DFT results

Formula & Symmetry & Case & Functional & Remark & Result \\
\hline
Ba$_2$BiInS$_5$ & No. 36 & absolute temperature 300 K & r2SCAN+rVV10 & - & median speed (heat carriers along the worst direction) 1.5 km/s; median lifetime (heat carriers along the worst direction) 24 ps \\
Ba2Ta2TeO10 & Pbca & at 300 K & r2SCAN meta-GGA & - & frequency below which heat is carried in 100 nm grains (50%) 50 cm-1; frequency below which heat is carried in 100 nm grains (90%) 228 cm-1 \\
BeSb$_2$Sn & No. 122 & - & HSE06 + SOC & - & undoped Seebeck coefficient with scattering by density of states (300 K) 343 μV/K; undoped Seebeck coefficient with scattering by density of states (600 K) 123 μV/K; undoped Seebeck coefficient with scattering by density of states (900 K) 79 μV/K \\
BiRhS & P213 & - & r2SCAN meta-GGA & - & volume 20 Å³/atom \\
cubic perovskite CsF$_3$Hg & - & - & r2SCAN meta-GGA & without LO-TO splitting & highest zone-center phonon frequency 353 cm-1 \\
SrGa2S4 & Fddd & - & r2SCAN meta-GGA & - & electron Frohlich coupling 1.82; electron polaron binding 65 meV; hole Frohlich coupling 2.16; hole polaron binding 78 meV; mean longitudinal polar phonon 35 meV \\
Bi$_3$HfK$_3$Se$_8$ & No. 166 & - & r2SCAN+rVV10 & - & rms displacement at 298 K (Se, c) 0.109 Å; rms displacement at 298 K (Se, perpendicular to c) 0.105 Å \\
potassium yttrium pentafluoride (K$_2$YF$_5$) & No. 62 & - & r2SCAN meta-GGA & - & theoretical least direct gap 7.90 eV \\
NbO$_6$SnTi & No. 163 & - & r2SCAN+U & - & vibrational free energy (50 K) 66 meV/atom; vibrational free energy (100 K) 65 meV/atom; vibrational free energy (200 K) 57 meV/atom; vibrational free energy (298 K) 42 meV/atom; vibrational free energy (600 K) -40 meV/atom; vibrational free energy (1000 K) -204 meV/atom \\
epsilon-tantalum nitride & No. 189 & - & r2SCAN meta-GGA & - & rms displacement along one axis at 298 K (Ta) 0.042 Å; rms displacement along one axis at 298 K (N) 0.054 Å \\
strontium phosphide (Sr$_3$P$_2$) & No. 122 & absolute temperature 600 K & r2SCAN+rVV10 & - & lattice thermal conductivity within one 100 nm grain (a) 0.71 W/(m K); lattice thermal conductivity within one 100 nm grain (b) 0.71 W/(m K); lattice thermal conductivity within one 100 nm grain (c) 0.73 W/(m K) \\
BiOS & No. 139 & - & HSE06 + SOC & - & undoped Seebeck coefficient with scattering by density of states (600 K) -750 μV/K; undoped Seebeck coefficient with scattering by density of states (900 K) -506 μV/K \\